First-principles data

Formula & Space group & Case & Functional & Remark & Result & observed \\
\hline
CsLaSTe & R3m & - & CHGNet 0.3.0 (machine-learned potential) & - & volume 37.8 A^3/atom & - \\
BaRu2SiP & I4mm & - & r2SCAN-L & - & DOS within ~0.2 eV of EF 0.443 states/eV per atom & - \\
Fe5Ni4Si3 & Imm2 & Imm2 order with 83% unlike pairs & PBEsol & - & mass per unit volume 7.910 g/cm3; average distance from each atom to its closest neighbor 2.377 Å; a-axis length 3.894 Å; lattice parameter b 11.68 Å; c-axis lattice parameter 5.523 Å & - \\
NaTiTa2O6 & Fm-3m & - & MACE-MPA-0 (machine-learned potential) & - & lowest q = 0 optical phonon frequency ν_opt (minus sign if imaginary) -201.6 cm-1 & - \\
ScHf2VC4 & P2/m & -4.5% biaxial strain in the (010) plane & PBEsol & - & volume 10.5 A^3/atom & - \\
Tl2MnF4 & I4/mmm & - & r2SCAN0 & - & maximum spin magnetic moment on a single atom 4.661 Bohr magnetons & - \\
TaMo & Fd-3m & - & EAM (force field) & - & bulk modulus K 230 GPa & - \\
HfZrTiSiS8 & I-4 & - & r2SCAN & - & E_f -1.28 eV per atom & - \\
Na2Sb2SeS3 & C2/m & - & PET-OMAD-S (machine-learned potential) & - & speed of sound (shear waves, polycrystal) 2.374 km s⁻¹; Debye temperature from elastic constants 274.8 K & - \\
Sc6IrCo5 & Cmmm & +4.5% uniaxial strain along [001] & r2SCAN & doubtful & maximum spin magnetic moment on a single atom 1.212 Bohr magnetons; strain energy 16.11 meV atom⁻¹; tension-positive uniaxial stress 6.954 GPa & - \\
Co3AgAu3 & I4mm & - & r2SCAN & - & magnetic moment 0.81 μB/atom & - \\
V3Al & P4/mmm & - & vdW-DF-cx & - & DOS within ~0.2 eV of EF 0.900 states/eV per atom; mean carrier speed at the Fermi energy 2.194 10⁵ m/s & - \\
FeMnS3 & P2_1/m & - & PBEsol & - & mean Fe-site bond distance (CN = 6) 2.284 Å & - \\
HfSnTe4 & C2/m & - & r2SCAN & doubtful: it includes the strain energy of another functional's geometry & E_f -0.53 eV per atom & - \\
Cd4SnS2Se3 & R-3m & - & PET-OMat-S (machine-learned potential) & - & shear modulus (VRH average) 26.19 GPa; E_Hill 68.54 GPa; stiffness matrix element C11 92.92 GPa; stiffness matrix element C12 41.85 GPa; stiffness matrix element C13 43.05 GPa; stiffness matrix element C33 94.61 GPa & - \\
InSe & C2/m & - & optPBE-vdW & - & harmonic average of the effective mass of holes over crystal directions 0.297 m₀ & InSe (γ, R3m): hole mass = 0.17 m_e (along c, photoluminescence) \\